r2SCAN+rVV10 gives a sheet of Ge3S2I2 (space group C2/m) (2 layers) an electron effective mass of 0.15 m_e.

r2SCAN+rVV10 gives a sheet of NbSe2IBr (space group P-1) (4 layers) (remark: doubtful: the result may have an error that comes from the set-up or the analysis) an electron effective mass of 0.85 m_e.

HSE06 hybrid DFT gives BiIn3S6 (space group P21/m) an electron effective mass of 0.47 m_e.

HSE12 predicts that Pb4CdSTe4 (space group R-3m) has an electron effective mass of 0.18 m_e.

HISS predicts that CaYAgS3 (space group P21/m) has an electron effective mass of 0.51 m_e.

r2SCAN+SOC gives CsICl6 (space group R-3m) an electron effective mass of 1.13 m_e.

r2SCAN meta-GGA gives Al2SnTe (space group I-42d) (remark: doubtful) an electron effective mass of 0.33 m_e.

DFT (PBEsol) gives Na3Ba2SrAsSb2 (space group Amm2) an electron effective mass of 0.20 m_e.